{"formula": "Rh4NiPt3Ge4", "sg": "P-43m, no. 215", "xc": "PET-OMat-S (machine-learned potential)", "cell volume per atom [Å^3/atom]": 16}
{"formula": "HfZrNb2Se6Te2", "sg": "Pm", "xc": "HSE06", "remark": "doubtful: it includes the strain energy of another functional's geometry", "formation energy referenced to the Pm phases of HfNbSe3Te and ZrNbSe3Te [meV/atom]": 2.502}
{"formula": "Zr4SnSe5Te5", "sg": "P3m1, no. 156", "case": "Bi-for-Te substitution (site 5 of 5), site fraction 1/15", "xc": "r²SCAN+D3(BJ)", "ΔE_sub [eV]": 1.9}
{"formula": "Cs2PdCuCl6", "sg": "I4/mmm, no. 139", "case": "S-for-Cl substitution (next to 1 Cu), site fraction 1/24", "xc": "LDA", "density of states within about 0.4 eV of the Fermi energy [states/eV per atom]": 0.404}
{"formula": "PtBi2", "sg": "Pnnm", "case": "(010) surface, 10.2 Å film", "xc": "HSE06", "remark": "doubtful: it includes the strain energy of another functional's geometry", "E_surf [J/m2]": 0.7}
{"formula": "(110)-oriented Sc3Co2Pd surface", "sg": "P4/mmm, no. 123", "case": "6.7-Å-thick slab", "xc": "PBEsol", "remark": "doubtful", "density of states within about 0.2 eV of the Fermi energy [states/eV per atom]": 0.779}
{"formula": "Pd2Pt6Si", "sg": "Immm, no. 71", "xc": "PBEsol", "cell volume per atom [Å^3/atom]": 15}
{"formula": "Mg2Cd4Se5Te", "sg": "P1, no. 1", "case": "P-for-Se substitution (site 5 of 5), site fraction 1/20", "xc": "PBEsol", "ΔE_sub [eV]": 2.3}
{"formula": "WRh3", "sg": "P63/mmc", "case": "Sc substituting for W, 1 in 6", "xc": "HSE06", "density of states within about 0.4 eV of the Fermi energy [states/eV per atom]": 0.518}
{"formula": "TiCo", "sg": "Pnma, no. 62", "xc": "r2SCAN", "density of states within about 0.2 eV of the Fermi energy [states/eV per atom]": 0.858}
{"formula": "SrAg3Al2", "sg": "P6/mmm, no. 191", "xc": "PBEsol", "K0 [GPa]": 77}
{"formula": "TaMoCo5Al", "sg": "Amm2", "case": "neutral Co-on-Mo antisite, 32-atom cell, from the pure elements", "xc": "r2SCAN", "remark": "doubtful: the cells may be in different spin or electronic states, so their differences needn't come from the stated change", "ΔEf [eV]": -1.0}
{"formula": "ordered In2S1.5Se1.5", "sg": "Cm, no. 8", "case": "neutral In vacancy (site 4 of 4), 30-site supercell, all Δμ = 0 relative to the elemental phases", "xc": "LDA", "remark": "doubtful: it includes the strain energy of another functional's geometry", "ΔEf [eV]": 3.6}
{"formula": "SnGeSe3", "sg": "P2_1/c, no. 14", "xc": "HISS", "calculated direct band gap [eV]": 1.972, "directionally averaged hole effective mass (harmonic mean) [m₀]": 0.707}
{"formula": "KNaLaNbO5", "sg": "P4/nmm", "xc": "HSE06", "calculated maximum bandgap in the neighbourhood of the Fermi energy [eV]": 5.088, "calculated ε(lowest unoccupied) − ε(highest occupied) [eV]": 5.088}
{"formula": "Pb3SnSSe3", "sg": "Pmm2, no. 25", "xc": "optPBE-vdW", "calculated ε(lowest unoccupied) − ε(highest occupied) [eV]": 0.108}
{"formula": "monoclinic LaTaO4", "sg": "P21/c", "case": "Nb substituting for Ta, 1 in 4", "xc": "r²SCAN+D3(BJ)", "remark": "doubtful: it includes the strain energy of another functional's geometry", "ΔE_sub [eV]": 0.8}
{"formula": "AlB2-type ZrB2", "sg": "P6/mmm", "case": "Au substituting for Zr, 1 in 8", "xc": "r²SCAN+SOC", "density of states within about 0.4 eV of the Fermi energy [states/eV per atom]": 0.158}
{"formula": "Ba5CaO6", "sg": "C2/m, no. 12", "xc": "PBEsol", "remark": "doubtful", "directionally averaged hole effective mass (harmonic mean) [m₀]": 0.985}
{"formula": "BaAg2", "sg": "P6/mmm, no. 191", "xc": "PBEsol", "Debye temperature from elastic wave velocities [K]": 169.3}
{"formula": "Hf5Fe4Al", "sg": "P4/mmm, no. 123", "xc": "PBEsol", "remark": "without LO-TO splitting", "top zone-centre optical mode [1/cm]": 279}
{"formula": "Ba2TiS3Se", "sg": "Immm", "case": "(010) surface, 12.2 Å film", "xc": "HISS", "ionization energy [eV]": 5.1}
{"formula": "ordered TaPtSi0.75Ge0.25", "sg": "Cm, no. 8", "xc": "SOGGA", "E_form [eV atom⁻¹]": -0.6}
{"formula": "(010)-oriented Sc5ZrN6 surface", "sg": "C2/m, no. 12", "case": "14.3-Å-thick slab", "xc": "r2SCAN", "E_surf [J/m2]": 2.9}